Calculated properties

r²SCAN+rVV10 predicts that Sn-site Bi (Bi(Sn)) in SnSb4Se7 (P-3m1) (1 in every 4 substituted) has a computed gap between filled and empty levels of 0.000 eV.
r²SCAN gives the (100) surface of Zr5In (Cmmm) (8.8 Å film) a density of states within about 0.2 eV of the Fermi level of 1.297 states/eV per atom.
HSE gives a neutral N vacancy defect (v(N)) (next to 3 Cr and 3 W) in W2MoCrN4 (P-6m2) (32-atom cell, μi = μi(pure element)) (remark: doubtful: it includes the strain energy of another functional's geometry) a defect formation energy of 0.27 eV.
sX-LDA predicts that RbNbI6 (R-3) (remark: doubtful) has a mean electron mass of 0.82 m_e.
GGA-PBEsol gives the (11-20) surface plane of BaVRuO6 (P312) (d_slab = 7.7 Å) (remark: not the ground state) an ionization energy of 5.09 eV.
r²SCAN predicts that In-site Ge (Ge(In)) in Ni3InSnS2 (R-3m) (1 in every 4 substituted) has a density of states within about 0.4 eV of the Fermi level of 0.469 states/eV per atom.
r²SCAN+rVV10 gives a neutral Mo vacancy defect (v(Mo)) in beta-Mn-type Mo3Co2N (24-atom cell, μi = μi(pure element)) a defect formation energy of 2.25 eV.
r²SCAN predicts that the (100) surface plane of RhNiCu2 (I-4m2) (d_slab = 3.6 Å) (remark: doubtful) has a work function of 4.86 eV.
r²SCAN predicts that neutral antisite Zr on the Ru sublattice (Zr(Ru)) (next to 4 Hf and 4 Zr) in ordered Hf0.75Zr0.25Ru (Pmmm) (32-atom cell, μi = μi(pure element)) has a defect formation energy of 3.13 eV.
GGA-PBEsol gives V4AuAlC2 (P-6m2) an elastic constant C33 of 349.1 GPa, an elastic constant C44 of 115.2 GPa, a Poisson's ratio (Hill average) of 0.248, a longitudinal speed of sound in a polycrystal of 6.787 km/s, a transverse speed of sound in a polycrystal of 3.930 km/s and an elastic Debye temperature of 568.8 K.
HISS gives the (010) surface of Cs2SrZn2S4 (C2/m) (6.1 Å film) a computed band gap of 2.03 eV.
GGA-PBEsol gives neutral antisite Cr on the vanadium sublattice (Cr(V)) (8-fold site) in V4CrFe3 (P4/mmm) (periodic cell with 32 atoms) a density of states within about 0.4 eV of the Fermi level of 1.063 states/eV per atom, a spin polarisation near the Fermi level of 31.15 %, a net spin moment of the cell of 7.318 μB and a largest spin moment on one atom of 1.729 μB.